gas-phase dissociative ionization e⁻ + InMe(OH2) → InMe⁺ + H2O + 2 e⁻ by B2GP-PLYP-D3(BJ)//ωB97X-D3(BJ) (remark: not checked against measurements) => thermochemical threshold energy at 0 K 7.55 eV
dissociative electron ionisation of an isolated WH₂Cl₃ molecule giving neutral WH₂Cl₂, Cl⁺ and 2 outgoing electrons by r²SCAN-D4//ωB97X-D3(BJ) (remark: not checked against measurements; a structure keeps a stray imaginary mode) => thermochemical threshold energy at 0 K 16.72 eV
the gas-phase dissociative electron attachment e⁻ + Hf(SiH3)4 → Hf(SiH3)3 + SiH3⁻ by ωB97M-V//ωB97X-D3(BJ) (remark: not checked against measurements) => thermochemical threshold energy at 0 K 1.16 eV
the gas-phase dissociative ionization e⁻ + GaH3(C2H4) → GaH3 + C2H4⁺ + 2 e⁻ by PBE0-D3(BJ)//ωB97X-D3(BJ) (remark: not checked against measurements) => thermochemical threshold energy at 0 K 10.60 eV
dissociative electron ionisation of an isolated SbOCl molecule giving neutral SbO, Cl⁺ and 2 outgoing electrons by CCSD(T)//ωB97X-D3(BJ) (remark: not checked against measurements) => thermochemical threshold energy at 0 K 16.28 eV
electron-induced heterolysis of gas-phase Ga(OH₂) into the Ga anion and the H₂O cation by B2GP-PLYP-D3(BJ)//ωB97X-D3(BJ) (remark: not checked against measurements; an atom's spin-orbit lowering may be too small) => thermochemical threshold energy at 0 K 12.49 eV
reaction MoOClBr(g) + e⁻ → MoOBr⁺(g) + Cl⁻(g) + e⁻ by PBE0-D3(BJ)//ωB97X-D3(BJ) (remark: not checked against measurements) => thermochemical threshold energy at 0 K 9.08 eV
CH₂⁺ + CH₃ + 2e⁻ fragmentation channel of gas-phase C₂H₅ under electron impact, parent molecule: ethyl radical by r²SCAN-D4//ωB97X-D3(BJ) (remark: not checked against measurements) => thermochemical threshold energy at 0 K 14.63 eV
HfCl₂(OH)⁻ + OH channel of dissociative attachment to HfCl₂(OH)₂ in the gas phase by ωB97M-V//ωB97X-D3(BJ) (remark: not checked against measurements) => thermochemical threshold energy at 0 K 4.70 eV
gas-phase dissociative ionization e⁻ + ZnEt(iPr) → Zn(iPr)⁺ + C2H5 + 2 e⁻ by PBE0-D3(BJ)//ωB97X-D3(BJ) (remark: not checked against measurements) => thermochemical threshold energy at 0 K 9.33 eV
gas-phase dissociative electron attachment e⁻ + GeF4(NCMe) → GeF3(NCMe) + F⁻, NCMe: acetonitrile by ωB97M-V//ωB97X-D3(BJ) (remark: not checked against measurements) => thermochemical threshold energy at 0 K 1.84 eV
TiCl(NH₂)₂⁻ + NH₂ channel of dissociative attachment to TiCl(NH₂)₃ in the gas phase by B2GP-PLYP-D3(BJ)//ωB97X-D3(BJ) (remark: not checked against measurements; a ground state's spin is unsure) => thermochemical threshold energy at 0 K 3.18 eV
SiCl⁻ + OH channel of dissociative attachment to SiCl(OH) in the gas phase by CCSD(T)//ωB97X-D3(BJ) (remark: not checked against measurements) => thermochemical threshold energy at 0 K 4.08 eV
the gas-phase dissociative ionization e⁻ + AlH2(hmds) → AlH2⁺ + hmds + 2 e⁻, hmds: bis(trimethylsilyl)amido by B2GP-PLYP-D3(BJ)//ωB97X-D3(BJ) (remark: not checked against measurements) => thermochemical threshold energy at 0 K 11.91 eV
the gas-phase dissociative ionization e⁻ + SbMe2 → SbMe⁺ + CH3 + 2 e⁻ by CCSD(T)//ωB97X-D3(BJ) (remark: not checked against measurements) => thermochemical threshold energy at 0 K 10.16 eV
loss of Cl⁻ from IrOCl₃ on gas-phase electron attachment to leave neutral IrOCl₂ by r²SCAN-D4//ωB97X-D3(BJ) (remark: not checked against measurements) => thermochemical threshold energy at 0 K -1.32 eV
reaction RuO₂(OH)(g) + e⁻ → RuO(OH)⁺(g) + O⁻(g) + e⁻ by ωB97M-V//ωB97X-D3(BJ) (remark: not checked against measurements; unsure, as CCSD(T) disagrees) => thermochemical threshold energy at 0 K 11.28 eV
gas-phase ion-pair formation e⁻ + TeMe(SH) → Te(SH)⁻ + CH3⁺ + e⁻ by CCSD(T)//ωB97X-D3(BJ) (remark: not checked against measurements) => thermochemical threshold energy at 0 K 9.94 eV
gas-phase dissociative electron attachment e⁻ + SnCl3(NHtBu) → SnCl2(NHtBu) + Cl⁻ by r²SCAN-D4//ωB97X-D3(BJ) (remark: not checked against measurements) => thermochemical threshold energy at 0 K -0.15 eV
the gas-phase ion-pair formation e⁻ + InMe3(NMe3) → InMe2(NMe3)⁺ + CH3⁻ + e⁻ by B2GP-PLYP-D3(BJ)//ωB97X-D3(BJ) (remark: not checked against measurements) => thermochemical threshold energy at 0 K 7.70 eV
reaction SnH₂(CO)(g) + e⁻ → SnH(CO)⁺(g) + H⁻(g) + e⁻ by ωB97M-V//ωB97X-D3(BJ) (remark: not checked against measurements) => thermochemical threshold energy at 0 K 8.83 eV
gas-phase dissociative electron attachment e⁻ + tBu → CMe2⁻ + CH3, parent molecule: tert-butyl radical by PBE0-D3(BJ)//ωB97X-D3(BJ) (remark: not checked against measurements) => thermochemical threshold energy at 0 K 3.82 eV
gas-phase dissociative electron attachment e⁻ + GeMe(OH) → GeMe + OH⁻ by PBE0-D3(BJ)//ωB97X-D3(BJ) (remark: not checked against measurements) => thermochemical threshold energy at 0 K 2.69 eV
gas-phase dissociative electron attachment e⁻ + AsCl2(NHMe) → AsCl2 + NHMe⁻ by B2GP-PLYP-D3(BJ)//ωB97X-D3(BJ) (remark: not checked against measurements) => thermochemical threshold energy at 0 K 2.43 eV
Cl atom elimination upon electron attachment to isolated C₂HCl₃ yielding CHClCCl⁻ as fragments held weakly together, parent molecule: trichloroethylene by CCSD(T)//ωB97X-D3(BJ) (remark: not checked against measurements) => thermochemical threshold energy at 0 K 0.78 eV
gas-phase dissociative electron attachment e⁻ + MoO2Cl(NEtMe) → MoO2(NEtMe)⁻ + Cl by B2GP-PLYP-D3(BJ)//ωB97X-D3(BJ) (remark: not checked against measurements) => thermochemical threshold energy at 0 K 3.06 eV
the gas-phase dissociative electron attachment e⁻ + BBrI → BBr⁻ + I by PBE0-D3(BJ)//ωB97X-D3(BJ) (remark: not checked against measurements) => thermochemical threshold energy at 0 K 1.95 eV
gas-phase dissociative ionization e⁻ + Ta(iPr)F4 → Ta(iPr)F3⁺ (rearranged) + F + 2 e⁻ by r²SCAN-D4//ωB97X-D3(BJ) (remark: not checked against measurements) => thermochemical threshold energy at 0 K 12.73 eV
the gas-phase dissociative electron attachment e⁻ + AsFCl2 → AsCl2⁻ + F by r²SCAN-D4//ωB97X-D3(BJ) (remark: not checked against measurements; a ground state's spin is unsure) => thermochemical threshold energy at 0 K 2.89 eV
gas-phase dipolar dissociation e⁻ + MoBr₂(CO) → MoBr₂⁻ + CO⁺ + e⁻ by CCSD(T)//ωB97X-D3(BJ) (remark: not checked against measurements) => thermochemical threshold energy at 0 K 12.34 eV
gas-phase electron-impact dissociative ionization e + WF₃Cl₃ → WF₂Cl₃⁺ + F + 2e by r²SCAN-D4//ωB97X-D3(BJ) (remark: not checked against measurements) => thermochemical threshold energy at 0 K 12.83 eV
gas-phase ion-pair formation e⁻ + InH2Me → InHMe⁺ + H⁻ + e⁻ by PBE0-D3(BJ)//ωB97X-D3(BJ) (remark: not checked against measurements) => thermochemical threshold energy at 0 K 8.54 eV